r2SCAN+rVV10 predicts that the reaction SiCl2(g) + H* → SiHCl2* (insertion in a surface bond) at a surface Si atom on H-terminated Si(111) (lateral cell area of 1.15 nm²) (remark: not checked against measurements) has an activation energy with respect to the adsorbed reactant of 0.37 eV, an energy of the transition state above the separated reactants of -0.02 eV, a reverse reaction barrier of 1.92 eV and an overall reaction barrier, maximum energy rise from any state to a subsequent state of 0.37 eV.
ωB97M-V//r2SCAN+rVV10 gives the reaction Hf(NEtMe)4 → Hf(NEtMe)3* + NEtMe* (dissociative adsorption) on bare α-quartz SiO2(0001), closed by siloxane bridges (lateral cell area of 1.44 nm²) (remark: r2SCAN+rVV10 missed its lab check on barriers; may be largely strain) an activation energy with respect to the adsorbed reactant of 3.07 eV, an energy of the transition state above the separated reactants of 2.20 eV, a reverse reaction barrier of 0.02 eV and an overall reaction barrier, maximum energy rise from any state to a subsequent state of 3.07 eV.